Computed values

* hexagonal MoWSe2Te2 (No. 187), under biaxial strain of -1.5% in the (0001) plane: DFT (LDA) calculated smallest direct gap 0.737 eV